Ba2As2S5 (space group Pca21) was studied in r²SCAN+rVV10, where its number of electrons in occupied 5p states per Ba atom equals 6.0, its occupied Ba 5p band center relative to the valence band maximum equals -12.33 eV, its number of electrons in occupied 4s states per As atom equals 1.7, its occupied As 4s band center relative to the valence band maximum equals -10.68 eV, its number of electrons in occupied 4p states per As atom equals 2.8 and its number of electrons in occupied 3p states per S atom equals 4.8.

Within DFT (r2SCAN), Rb$_2$BiF$_5$ (space group Pnma) is found to have a number of electrons in occupied 4p states per Rb atom of 6.0, an occupied Rb 4p band center relative to the valence band maximum of -8.20 eV, a number of electrons in occupied 6s states per Bi atom of 1.9, an occupied Bi 6s band center relative to the valence band maximum of -7.29 eV, a number of electrons in occupied 6p states per Bi atom of 1.0 and an occupied Bi 6p band center relative to the valence band maximum of -3.91 eV.

Within DFT (r2SCAN), Sc$_4$GePTe$_2$ (space group P2/m) is found to have a number of electrons in occupied 3d states per Sc atom of 1.8, a barycentre of the filled part of the Sc 3d band referenced to the Fermi energy of -2.72 eV, a number of electrons in occupied 4s states per Ge atom of 1.4, a barycentre of the filled part of the Ge 4s band referenced to the Fermi energy of -8.61 eV, a number of electrons in occupied 4p states per Ge atom of 3.4 and a barycentre of the filled part of the Ge 4p band referenced to the Fermi energy of -2.11 eV.

Within DFT (r2SCAN), Ru$_3$ZnAl$_4$ (space group P4/mmm) is found to have a number of electrons in occupied 4d states per Ru atom of 7.7, a barycentre of the filled part of the Ru 4d band referenced to the Fermi energy of -2.34 eV, a number of electrons in occupied 3d states per Zn atom of 9.9, a barycentre of the filled part of the Zn 3d band referenced to the Fermi energy of -8.17 eV, a number of electrons in occupied 3p states per Al atom of 2.1 and a barycentre of the filled part of the Al 3p band referenced to the Fermi energy of -4.18 eV.

Within DFT (r2SCAN), Sc$_2$NbSi$_2$ (space group P4/mbm) is found to have a number of electrons in occupied 3d states per Sc atom of 1.9, a barycentre of the filled part of the Sc 3d band referenced to the Fermi energy of -1.76 eV, a number of electrons in occupied 4d states per Nb atom of 4.3, a barycentre of the filled part of the Nb 4d band referenced to the Fermi energy of -1.55 eV, a number of electrons in occupied 3p states per Si atom of 3.1 and a barycentre of the filled part of the Si 3p band referenced to the Fermi energy of -2.72 eV.

Within DFT (r2SCAN), YAgGa$_2$Al (space group I$\bar{4}$m2) is found to have a number of electrons in occupied 4d states per Y atom of 2.1, a barycentre of the filled part of the Y 4d band referenced to the Fermi energy of -2.40 eV, a number of electrons in occupied 4d states per Ag atom of 9.7, a barycentre of the filled part of the Ag 4d band referenced to the Fermi energy of -5.79 eV, a number of electrons in occupied 4s states per Ga atom of 1.0 and a barycentre of the filled part of the Ga 4s band referenced to the Fermi energy of -7.52 eV.

YMgB$_5$O$_{10}$ (space group P2$_1$/c) was studied in DFT (r2SCAN), where its number of electrons in occupied 4d states per Y atom equals 1.1, its occupied Y 4d band center relative to the valence band maximum equals -2.82 eV, its number of electrons in occupied 2p states per B atom equals 1.1, its occupied B 2p band center relative to the valence band maximum equals -5.11 eV, its number of electrons in occupied 2p states per O atom equals 5.0 and its occupied O 2p band center relative to the valence band maximum equals -2.93 eV.

NbV$_5$Ga$_6$ (space group P2/m) was studied in DFT (r2SCAN), where its number of electrons in occupied 4p states per Ga atom equals 2.4 and its barycentre of the filled part of the Ga 4p band referenced to the Fermi energy equals -3.98 eV.

Within DFT (r2SCAN), Remeika phase Pr$_3$Co$_4$Sn$_{13}$ is found to have a number of electrons in occupied 5d states per Pr atom of 2.4, a barycentre of the filled part of the Pr 5d band referenced to the Fermi energy of -2.83 eV, a number of electrons in occupied 3d states per Co atom of 8.1, a barycentre of the filled part of the Co 3d band referenced to the Fermi energy of -1.62 eV, a number of electrons in occupied 5s states per Sn atom of 1.5 and a barycentre of the filled part of the Sn 5s band referenced to the Fermi energy of -7.27 eV.

K2TeAt4 (space group I4/mmm) was studied in r²SCAN+rVV10, where its number of electrons in occupied 6p states per At atom equals 5.4 and its occupied At 6p band center relative to the valence band maximum equals -1.76 eV.

Y$_3$Rh$_9$In$_3$Si$_2$ (space group P$\bar{6}$2m) was studied in DFT (r2SCAN), where its number of electrons in occupied 4d states per Y atom equals 1.9, its barycentre of the filled part of the Y 4d band referenced to the Fermi energy equals -2.63 eV, its number of electrons in occupied 4d states per Rh atom equals 8.4, its barycentre of the filled part of the Rh 4d band referenced to the Fermi energy equals -2.37 eV, its number of electrons in occupied 5s states per In atom equals 1.1 and its barycentre of the filled part of the In 5s band referenced to the Fermi energy equals -6.35 eV.

Within DFT (r2SCAN), CoCrTe$_6$ (space group R$\bar{3}$) is found to have a number of electrons in occupied 3d states per Co atom of 8.0, a barycentre of the filled part of the Co 3d band referenced to the Fermi energy of -1.96 eV, a number of electrons in occupied 3d states per Cr atom of 4.9, a barycentre of the filled part of the Cr 3d band referenced to the Fermi energy of -2.23 eV, a number of electrons in occupied 5s states per Te atom of 1.9 and a barycentre of the filled part of the Te 5s band referenced to the Fermi energy of -11.51 eV.

Within r²SCAN+rVV10, Pt$_3$Bi$_4$Te$_2$ (space group P31m) is found to have a number of electrons in occupied 5d states per Pt atom of 9.0, a barycentre of the filled part of the Pt 5d band referenced to the Fermi energy of -3.54 eV, a number of electrons in occupied 6s states per Bi atom of 1.9, a barycentre of the filled part of the Bi 6s band referenced to the Fermi energy of -10.87 eV, a number of electrons in occupied 6p states per Bi atom of 3.0 and a barycentre of the filled part of the Bi 6p band referenced to the Fermi energy of -2.97 eV.

ordered Zr$_{0.5}$Ti$_{1.5}$Fe (space group P4/mmm) was studied in DFT (r2SCAN), where its number of electrons in occupied 4d states per Zr atom equals 3.4, its barycentre of the filled part of the Zr 4d band referenced to the Fermi energy equals -1.30 eV, its number of electrons in occupied 3d states per Ti atom equals 2.9, its barycentre of the filled part of the Ti 3d band referenced to the Fermi energy equals -1.78 eV, its number of electrons in occupied 3d states per Fe atom equals 6.9 and its barycentre of the filled part of the Fe 3d band referenced to the Fermi energy equals -1.93 eV.

Sr2Cu7Al12 (space group P-3) was studied in DFT (r2SCAN), where its number of electrons in occupied 3d states per Cu atom equals 9.7, its barycentre of the filled part of the Cu 3d band referenced to the Fermi energy equals -3.87 eV, its number of electrons in occupied 3p states per Al atom equals 2.4 and its barycentre of the filled part of the Al 3p band referenced to the Fermi energy equals -3.44 eV.

FeNi$_9$Pt$_2$ (space group P4/mmm) was studied in DFT (r2SCAN), where its number of electrons in occupied 3d states per Fe atom equals 6.6, its barycentre of the filled part of the Fe 3d band referenced to the Fermi energy equals -3.66 eV, its number of electrons in occupied 3d states per Ni atom equals 8.8, its barycentre of the filled part of the Ni 3d band referenced to the Fermi energy equals -2.29 eV, its number of electrons in occupied 5d states per Pt atom equals 9.1 and its barycentre of the filled part of the Pt 5d band referenced to the Fermi energy equals -3.96 eV.

YCdIn (space group P6$_3$mc) was studied in DFT (r2SCAN), where its number of electrons in occupied 5p states per In atom equals 3.0 and its barycentre of the filled part of the In 5p band referenced to the Fermi energy equals -2.14 eV.

C$_4$H$_{12}$Cu$_3$Mo$_2$N$_2$O$_{10}$ (space group P$\bar{1}$) was studied in r²SCAN+U+rVV10, where its number of electrons in occupied 2p states per N atom equals 3.8, its occupied N 2p band center relative to the valence band maximum equals -5.88 eV, its number of electrons in occupied 1s states per H atom equals 0.6, its occupied H 1s band center relative to the valence band maximum equals -5.96 eV, its number of electrons in occupied 3d states per Cu atom equals 9.2 and its occupied Cu 3d band center relative to the valence band maximum equals -2.26 eV.

Within DFT (r2SCAN), LaPdPb (space group P$\bar{6}$2m) is found to have a number of electrons in occupied 6s states per Pb atom of 1.5, a barycentre of the filled part of the Pb 6s band referenced to the Fermi energy of -8.97 eV, a number of electrons in occupied 6p states per Pb atom of 2.7 and a barycentre of the filled part of the Pb 6p band referenced to the Fermi energy of -2.44 eV.

Rb2CuHgBr6 (space group P21/c) was studied in r²SCAN+U+rVV10, where its number of electrons in occupied 4p states per Rb atom equals 6.0, its occupied Rb 4p band center relative to the valence band maximum equals -9.60 eV, its number of electrons in occupied 3d states per Cu atom equals 9.5, its occupied Cu 3d band center relative to the valence band maximum equals -3.35 eV, its number of electrons in occupied 5d states per Hg atom equals 9.9 and its occupied Hg 5d band center relative to the valence band maximum equals -6.22 eV.

CsCuCdF$_6$ (space group Imma) was studied in DFT (r2SCAN), where its number of electrons in occupied 2p states per F atom equals 5.7 and its occupied F 2p band center relative to the valence band maximum equals -2.28 eV.

C$_{16}$H$_{24}$CoN$_6$O$_{12}$ (space group P$\bar{1}$) was studied in r²SCAN+rVV10, where its number of electrons in occupied 2p states per N atom equals 3.3, its occupied N 2p band center relative to the valence band maximum equals -5.92 eV, its number of electrons in occupied 1s states per H atom equals 0.6, its occupied H 1s band center relative to the valence band maximum equals -6.82 eV, its number of electrons in occupied 3d states per Co atom equals 7.2 and its occupied Co 3d band center relative to the valence band maximum equals -1.70 eV.

Within r²SCAN+rVV10, C$_{16}$H$_{14}$Cl$_2$Cu$_2$N$_2$O$_2$ (space group P2$_1$/c) is found to have a number of electrons in occupied 2p states per C atom of 2.8, an occupied C 2p band center relative to the valence band maximum of -5.42 eV, a number of electrons in occupied 2p states per O atom of 4.6, an occupied O 2p band center relative to the valence band maximum of -3.49 eV, a number of electrons in occupied 3p states per Cl atom of 5.7 and an occupied Cl 3p band center relative to the valence band maximum of -2.27 eV.

Within DFT (r2SCAN), Ni$_4$AlGe$_3$ (space group Cm) is found to have a number of electrons in occupied 4p states per Ge atom of 2.9 and a barycentre of the filled part of the Ge 4p band referenced to the Fermi energy of -4.25 eV.